{"compound": "RhCo2Ni2Al5(101)", "space_group": "P4/mmm", "system": "8.4 Å slab", "method": "DFT-r2SCAN", "electronic DOS in a window of about ±0.2 eV centered on the Fermi energy [states/eV per atom]": 0.369, "spin polarization ratio near the Fermi energy [%]": 6.73, "largest on-site spin moment [Bohr magnetons]": 1.785}